DFT results

| crystal | space group | method | remark | formation energy [eV atom⁻¹] | experimental value |
|---|---|---|---|---|---|
| SrAg$_{2}$Te$_{2}$ | P-3m1, #164 | MS2 | - | -0.74 | - |
| GaAg3 | Pm-3m | rev-vdW-DF2 | - | 0.00 | - |
| NbRh2Zn | P4/mmm | PET-MAD-S 1.6 (machine-learned potential) | - | -0.53 | - |
| CaPtCuSi$_{2}$ | I-4m2, #119 | optPBE-vdW | - | -0.64 | - |
| Li2HgSiSe4 | I-42m | PET-OMAD-S (machine-learned potential) | - | -0.71 | - |
| BaRuAs$_{2}$ | R-3m, #166 | hybrid DFT (HSE06) | - | -0.67 | - |
| BaSrIr$_{2}$Ge$_{6}$ | Amm2, #38 | hybrid DFT (HSE06) | - | -0.57 | - |
| Cd$_{5}$MgS$_{4}$Se$_{2}$ | Pmm2, #25 | DFT (PBEsol) | - | -0.73 | - |
| IrGa2 | Immm | MS2 | doubtful: it includes the strain energy of another functional's geometry | -0.36 | - |
| KTlSi | P-6m2, #187 | DFT (PBEsol) | - | 0.10 | - |
| Hf$_{2}$CS MAX phase | - | SevenNet-0 (machine-learned potential) | - | -1.39 | - |
| VZnBr$_{4}$ | C2/m, #12 | r²SCAN+D3(BJ) | not the ground state | -1.30 | - |
| AgSeF$_{6}$ | Fm-3m, #225 | DFT (PBEsol) | - | -1.49 | - |
| MgHg$_{4}$STe$_{4}$ | Imm2, #44 | WC | doubtful: it includes the strain energy of another functional's geometry | -0.29 | - |
| K$_{2}$CaZrS$_{4}$ | P2/m, #10 | vdW-DF2 | - | -2.03 | - |
| ZrNb3C2N2 | P3m1 | SevenNet-0 (machine-learned potential) | - | -0.61 | - |
| VPd7 | I4/mmm | PET-OMAD-S (machine-learned potential) | - | -0.18 | - |
| FePt$_{5}$ | Cmmm, #65 | SOGGA | - | -0.14 | - |
| TiCu2Al | F-43m | SevenNet-0 (machine-learned potential) | - | -0.14 | - |
| ScZrGa$_{4}$ | F-43m, #216 | DFT (LDA) | - | -0.56 | - |
| ZnSiO$_{3}$ ilmenite | - | DFT (r2SCAN) | - | -2.37 | ZnSiO3 (phase not stated): formation enthalpy = -1260 kJ/mol (298 K) |
| Mg$_{2}$In$_{2}$S$_{2}$Se$_{3}$ | P-3m1, #164 | rVV10 | - | -0.94 | - |
| WCoCu | Imm2, #44 | DFT (r2SCAN) | - | 0.27 | - |
| LiZn$_{2}$InO$_{4}$ | I-42m, #121 | DFT (PBEsol) | - | -1.58 | - |